Calculated properties

CaRh₂B₂N (I4/mmm); PBEsol with the coupling to phonons; electronic heat capacity coefficient γel: 5.31 mJ/(mol K²)
Ba2N (R-3m); PBEsol with the coupling to phonons; electronic heat capacity coefficient γel: 9.90 mJ/(mol K²)
Li2BaAg2Bi2 (R-3m); PBEsol with the coupling to phonons; electronic heat capacity coefficient γel: 3.36 mJ/(mol K²)
CaNbN₂ (R3̄m); PBEsol with the coupling to phonons; electronic heat capacity coefficient γel: 7.91 mJ/(mol K²)
Mg₃AgAl₃Si₂ (P6̄2m); PBEsol with the coupling to phonons; electronic heat capacity coefficient γel: 9.56 mJ/(mol K²)
YMgPd₂As₂ (P6₃/mmc); PBEsol with the coupling to phonons; electronic heat capacity coefficient γel: 5.59 mJ/(mol K²)
Sc₃SnN (Pm3̄m); PBEsol with the coupling to phonons; electronic heat capacity coefficient γel: 9.28 mJ/(mol K²)
Ba2Pt (R-3m); PBEsol with the coupling to phonons; electronic heat capacity coefficient γel: 3.47 mJ/(mol K²)
ScNiGa₅ (P4/mmm); PBEsol with the coupling to phonons; electronic heat capacity coefficient γel: 8.27 mJ/(mol K²)
TlInPb₂ (P4/mmm); PBEsol with the coupling to phonons; electronic heat capacity coefficient γel: 9.25 mJ/(mol K²)
Ru₂BeAl (Fm3̄m); PBEsol with the coupling to phonons; electronic heat capacity coefficient γel: 18.08 mJ/(mol K²)
ScRhBi (F4̄3m); PBEsol with the coupling to phonons; electronic heat capacity coefficient γel: 9.18 mJ/(mol K²)